Calculated properties

crystal	symmetry	case	theory	surface energy γ [J/m^2]
CrB-type VB	Cmcm	(100) surface, 4.5 Å film	DFT (PBEsol)	4.75
Au2Nb	P6/mmm, no. 191	(10-10) slab, 8.0 Å thick layer	DFT (PBEsol)	2.19